Calculated properties

When Al in place of one Si atom 2.5 Å below the Si-terminated tetragonal MoSi2(112) surface is calculated with rev-vdW-DF2, the height of Al relative to the top atomic plane of the clean surface is -2.48 Å, the deviation of the aluminum atom from the regular lattice position is 0.04 Å, the Al–Si NN distance is 2.50 Å, the Al–Mo NN distance is 2.60 Å, the AIM atomic charge q_Al is 1.74 e and the largest shift in a host atom's position is 0.13 Å. When a substitutional Al impurity at a lattice site 3.0 Å beneath the (10-10) surface of Ru is calculated with rev-vdW-DF2, the height of Al relative to the top atomic plane of the clean surface is -3.03 Å, the deviation of the aluminum atom from the regular lattice position is 0.03 Å, the Al–Ru NN distance is 2.66 Å, the AIM atomic charge q_Al is 1.92 e and the largest shift in a host atom's position is 0.03 Å. When Al in place of one Si atom 5.0 Å below the Si/Ti-terminated TiSi(210) surface (axes b < c < a) is calculated with rev-vdW-DF2, the height of Al relative to the top atomic plane of the clean surface is -4.96 Å, the deviation of the aluminum atom from the regular lattice position is 0.06 Å, the Al–Si NN distance is 2.42 Å, the Al–Ti NN distance is 2.59 Å, the AIM atomic charge q_Al is 0.25 e and the largest shift in a host atom's position is 0.09 Å. When Ni-terminated δ-Ni2Si(100) with Al substituted for one Ni atom 4.4 Å below the surface (axes chosen so that b < a < c) is calculated with rev-vdW-DF2, the height of Al relative to the top atomic plane of the clean surface is -4.31 Å, the deviation of the aluminum atom from the regular lattice position is 0.27 Å, the Al–Ni NN distance is 2.41 Å, the Al–Si NN distance is 2.55 Å, the AIM atomic charge q_Al is 1.97 e and the largest shift in a host atom's position is 0.21 Å.